Simulation summary

Crystal, Space group, System, Theory, Remark, Result
ZnTe, -, germanium-on-tellurium substitution, r2SCAN+rVV10 with HSE06 band edges + a polaron self-interaction correction, "spin-orbit coupling matters here, and is left out; may be too deep", (−1/−2) defect level above the top of the valence band 1.24 eV; (−1/−2) defect level below the bottom of the conduction band 1.08 eV
"amorphous multicomponent oxide with In, Ga and Zn cations in a mole ratio of 10:1:1", -, "O atom (bonded to 3 In at 2.05 to 2.21 Å), defect-free, quenched sample 3", r2SCAN with semicore states, such values missed their lab check; a learned potential made the glass, ¹⁷O quadrupolar coupling constant C_Q 5.73 MHz
PdBi, "P63/mmc, No. 194", r2SCAN structure, LAK, -, "resistivity–mean free path product for transport along a, constant-λ approximation 9.92 ×10⁻¹⁶ Ω m²; ρ₀λ product along c (constant mean free path approximation) 11.8 ×10⁻¹⁶ Ω m²; ρλ product (constant mean free path, from the direction-averaged conductivity) 10.5 ×10⁻¹⁶ Ω m²"
an extra N atom in amorphous TiSi, -, "in one cell, at the most stable site, with nearby atoms Si 1.80, Ti 2.06, Ti 2.07, Ti 2.19, Ti 2.19, Ti 2.35 Å away, without zero-point energy", PBEsol on rescaled r2SCAN geometries, not checked against measurements; a learned potential made the glass, energy change per atom on dissolving from N2 gas into the most stable site -2.41 eV
Re, "P63/mmc, No. 194", "I1 stacking fault on (0001), under 2% compressive biaxial strain in the plane", RPBE on r2SCAN geometries, not checked against measurements, planar fault energy 66.4 mJ/m²
one Pt atom adsorbed on 4% biaxially tensile-strained free-standing monolayer h-BN with a single B vacancy, -, "where it lands, in a periodic sheet of 71 atoms", HSE06+rVV10 on r2SCAN+rVV10 geometries, -, E_HOMO − E_vac (atom side) -5.20 eV; LUMO energy relative to the vacuum level on the atom's side -3.62 eV
reaction Ru(EtCp)(dmpd)* → Ru(dmpd)* + (EtCp)* on Ru(0001), -, "dmpd: 2,4-dimethylpentadienyl", rev-vdW-DF2, "this method missed its lab check; a lower path, on which other bonds change too, may exist; DFT didn't follow the whole path; the saddle is mainly another motion than the bond's breaking", "Ea,app (from the gas-phase reactant) -0.57 eV"
Si, -, lanthanum on a lattice site, G₀W₀@r2SCAN + r2SCAN relaxation energies, not converged with the cell's size; less sure for a partly filled d or f shell; a charge may not be stable; not checked against measurements, (+1/0) defect level above the top of the valence band 0.68 eV; (0/−1) defect level above the top of the valence band 0.91 eV
CH3C(CH2)CH3 adsorbed on Al-terminated γ-TiAl(110), -, -, r2SCAN+rVV10//rev-vdW-DF2, the same calculation in rev-vdW-DF2 missed its lab check; the slab's lower magnetic state isn't used, "adsorbate binding energy (negative = attractive) -0.56 eV; formation energy (reference species: CH4(g), H2(g)) 3.14 eV"
bare Mo(110), -, "surface Mo atom (bonded to 10 Mo, and to N of the adsorbate; 0.1 Å above the adsorbate-free surface's top heavy atom) beside reacted SiMe3(NMe2) (split into C4H12NSi (on Mo) and CH3 (on Mo)), coverage 0.89 per nm²", r2SCAN on r2SCAN+rVV10 geometries, other products may be lower, "net Bader charge of the molybdenum atom in the ground state 0.23 e; Q_Bader of Mo (final state, incl. core-hole charge) -0.23 e"
amorphous Al2O3 with 7.2 OH per nm², -, "surface O atom (bonded to H and 2 Al; donating an H bond to O; 2.5 Å below the adsorbate-free surface's top heavy atom) beside intact adsorbed Al(NMe2)3, coverage 0.90 per nm²", r2SCAN ΔSCF on r2SCAN+rVV10 geometries, "its lab check passed, but had no case like this; one small patch, and a learned potential made the glass; the surface is metastable, as it has a lower form; at best metastable, as a reacted form is lower; a bond of the surface opens", binding energy Eb of the oxygen 1s level with respect to the vacuum level of the surface without adsorbates (calibrated to one measured line) 538.03 eV; O 1s binding energy shift relative to the substrate peak 2.00 eV; initial-state term of ΔEB(O 1s) relative to the substrate line 1.50 eV; relaxation contribution to the O 1s chemical shift with respect to the substrate peak 0.50 eV
bare Pt(111), -, "butanal adsorbed, 1.07 nm² cell", r2SCAN+rVV10, its electronic state is in doubt, "μ_cell(after adsorption) − μ_cell(before adsorption), positive for the positive end outward 0.37 e Å; adsorption-induced work function change -0.63 eV; zero-point vibrational energy correction to E_ads -0.01 eV; harmonic adsorption entropy at 250 °C and 1 bar -194 J/(mol K)"
"amorphous multicomponent oxide with In, Ga and Zn cations in a mole ratio of 4:1:1", -, "Ga atom (neighbours O at 1.89, 1.93, 1.94 and 2.05 Å; H at 1.63 Å; nearest metal Zn at 3.18 Å; 1.63 Å from the defect) at an O vacancy holding one H (charge -1; as H on metal; the missing O was bonded to 2 In and 2 Ga; nearest metals Ga at 1.8 Å, Ga at 2.2 Å, In at 2.3 Å, In at 2.3 Å and Ga at 3.4 Å)", HSE06 ΔSCF on r2SCAN geometries, "not checked against measurements; a learned potential made the glass; the structure isn't a minimum in HSE06; it may ionize in a larger cell; metals trap two of the electrons, and in HSE06 such forms are almost never as stable as charge +1; without the cell's charged background, about 0.2 eV higher per unit of positive charge", ΔBE(Ga 2p) relative to the Ga mean in the defect-free film -0.06 eV
WH2 + Cl⁻ channel of DEA to gaseous WH2Cl, -, -, PBE0-D3(BJ)//ωB97X-D3(BJ), not checked against measurements, thermochemical threshold at 0 K 0.90 eV
Co, Fm-3m, "O-O pair (interstitial O), 108-site supercell, 4.30 Å apart, sharing no host neighbours, each O beside 6 Co, parallel moments", r²SCAN, not checked against measurements; r2SCAN overstates cobalt's moment, binding energy (positive for attraction) 0.018 eV
pair of neutral Ni and Tc atoms in vacuum, -, "lowest electronic state found, relative to the separate atoms", scalar-relativistic MP2, "not checked against measurements; less sure, as one determinant describes the pair poorly", interaction energy at a separation of 2 Å -1.816 eV
"amorphous multicomponent oxide with In, Ga and Zn cations in a mole ratio of 2:1:3", -, "Zn atom (bonded to 4 O; to 5 O without the defect; 2.11 Å from the defect) at an O vacancy (charge +2; the missing O was bonded to 1 In, 1 Ga and 2 Zn; nearest metals Zn at 2.1 Å, Zn at 2.1 Å, In at 2.4 Å, Ga at 2.6 Å and In at 3.0 Å)", r²SCAN, such values missed their lab check; a learned potential made the glass, ⁶⁷Zn quadrupolar coupling constant C_Q -25.4 MHz; asymmetry parameter of the nuclear quadrupole interaction 0.57
gas-phase dissociative electron attachment e⁻ + SiF(OMe) → Si(OMe) + F⁻, -, -, r2SCAN-D4//ωB97X-D3(BJ), not checked against measurements, thermochemical threshold at 0 K 3.13 eV
first transition state in the aqueous cleavage of the Si-O bond of Si(OSiH3)2(OH)-OSiH3 (a cluster model of SiO2) by NH2OH (by its O), -, "3 further explicit waters, etchant at 1 mol/L, associative path; at this point: Si-O forms", ωB97M-V/SMD//B3LYP-D4, -, Wiberg bond index of the Si–O bond to the leaving group 0.72; charge of the central Si in Knizia's intrinsic atomic orbital scheme 1.89 e; IAO charge on the leaving O -1.01 e; Wiberg bond index of the forming Si–O bond 0.20
GaN, -, "vacancy-iron pair (V_N–Fe_Ga), charge +3, spin 5/2, about C3v symmetry, nucleus: Ga with 4 N at 1.93 to 2.08 Å, 4.41 Å from the atom with the most spin", DD-PBE0 on HSE06 geometries, the isotropic part lacks core polarization, A_iso(⁶⁹Ga) 9.69 MHz; anisotropic part (A∥ − a_iso)/2 of the ⁶⁹Ga hyperfine interaction 2.20 MHz
(0001) surface of β-Si3N4 with NH2 and NH coverages of 6.0 and 6.0 nm⁻², -, "N atom (in C4H12NSi; bonded to H, C and Si; accepting an H bond from N) of the adsorbed product of the step N-H* + SiH2(NHtBu)2 → N-SiH2(NHtBu)* + tBuNH2, coverage 0.67 per nm²", r2SCAN on r2SCAN+rVV10 geometries, the product may have lower forms, "net Bader charge of the nitrogen atom in the ground state -1.57 e; Q_Bader of N (final state, incl. core-hole charge) -1.35 e; change in adsorbate Bader electron population from the ground state to the core-hole state (overestimates electron transfer) 0.12"
CCHCHC(O)CHC adsorbed on Rh(111), -, -, rev-vdW-DF2, -, net atoms-in-molecules (AIM) charge of the adsorbate -0.94 e; adsorption-induced work function shift Δφ for a surface area of 1.01 nm² per adsorbate -0.48 eV; highest harmonic vibrational frequency of the adsorbate 3068 1/cm
single Ru adatom on a free-standing h-BN monolayer containing a divacancy, -, "where it lands, in a periodic sheet of 70 atoms", HSE06+rVV10 on r2SCAN+rVV10 geometries, -, E_HOMO − E_vac (atom side) -5.59 eV; LUMO energy relative to the vacuum level on the atom's side -3.01 eV
phosphosilicate glass with one P to eight Si (modelled as Si32P4O74), -, "one Ne atom, at one cell's bottleneck, in a ring of 9 Si, 1 P and 10 O atoms, centred 2.21 Å from the nearest atom of the undisturbed glass, closest contact Ne to O 2.49 Å", rev-vdW-DF2 on r2SCAN+rVV10 geometries, not checked against measurements; the glass is a bond-switching model, "activation energy for permeation, from the gas phase to the top of the easiest path through the glass 0.43 eV; diffusion barrier (highest point on the lowest-barrier path through the glass, relative to the lowest-energy site) 0.54 eV"